r2SCAN with HSE06 band edges predicts that V_O in rubidium hydrogen sulfate (RbHSO4) (Pc, #7) (site 2a at 0.5 0.19 0.08) (remark: further charges may be stable) has a 0–0 transition energy for electron capture starting from charge state +1 of 5.78 eV, a reorganisation energy λ for electron capture by a centre of charge +1 of 3.11 eV, an E_em (radiative e⁻ capture, initial charge +1) of 2.67 eV and an emission FWHM at 300 K for electron capture in charge state +1 of 1.21 eV.

r2SCAN with HSE06 band edges gives Mn_Ta in TaAlCaO5 (C2/c, #15) a ZPL energy for hole capture by the -2 charge state of 3.85 eV, a lattice reorganization energy λ (h⁺ capture, initial q = -2) of 1.29 eV, a mean phonon energy E_ph for capture of a hole by the -2 charge state of 74 meV, a lower-bound estimate of the Huang–Rhys parameter S for hole trapping in charge state -2 of 17.4, a classical barrier height E_b for nonradiative h⁺ capture at q = -2 of 1.26 eV and a PL peak position for radiative hole capture by the -2 charge state of 2.56 eV.

r2SCAN with HSE06 band edges gives V_Mg in chalcopyrite magnesium germanium arsenide a (+/2+) charge transition level above the VBM of 0.17 eV, a (+/2+) charge transition level below the CBM of 1.34 eV, a (2−/−) charge transition level above the VBM of 0.38 eV and a (2−/−) charge transition level below the CBM of 1.13 eV.

HSE06 predicts that a (001)-oriented surface of sodium strontium orthoborate (NaSrBO3) (P2_1/c, #14) (top layer Na, then O, from the bulk band edges) has an EA of -1.02 eV.